Simulation summary

1. cubic MnZr3O in Pm-3m, No. 221, -3% [110] uniaxial strain, lateral dimensions fixed: HSE06 density of electronic states g(E) within roughly 0.2 eV on either side of the Fermi level 0.514 states/eV per atom, electron spin polarization in an energy window around EF -34.71 %, maximum spin magnetic moment on a single atom 4.385 μB, strain energy 12.13 meV atom⁻¹, stress along the uniaxial loading direction (positive for tension) -7.575 GPa
2. rhombohedral Pb3ZnTe4 in R3m, No. 160: r²SCAN CBM effective mass 0.44 m₀
3. monoclinic SnHfO4 in C2/m, No. 12: HSE06+D3(BJ) average volume per atom 13.3 Å3/atom
4. YTlSe2 in P63/mmc: PET-OMAD-S (machine-learned potential) C44 22.43 GPa, Poisson's ratio (Hill) 0.280, longitudinal wave velocity of the polycrystalline aggregate 3.249 km s⁻¹, transverse acoustic velocity vT in polycrystalline form 1.797 km s⁻¹, elastic Debye temperature θD 196.8 K
5. tetragonal NiIr2Zr in P4/mmm, No. 123: HSE12s incompressibility 261 GPa
6. rhombohedral MoBr3 in R-3c, No. 167: LDA (remark: not the ground state; doubtful: a missing or small moment may come from starting with too little spin, or none) formation energy -0.72 eV per atom [experiment: MoBr3 (phase not stated): formation enthalpy = -284 kJ/mol, or -0.736 eV/atom (298 K)]
7. Ta3Mo5 in Im-3m: mBEEF formation energy -0.17 eV per atom
8. orthorhombic Cu3TaTi2 in Pmmm, No. 47: MACE-MPA-0 (machine-learned potential) average volume per atom 14.6 Å3/atom